- molybdenum monocarbide (space group #187), fluorine trapped by the molybdenum vacancy, F next to 5 Mo and 4 C, host C displaced off the lattice sites: r²SCAN F Bader charge -0.77 e, fluorine atomic volume V from Bader partitioning 9.1 Å3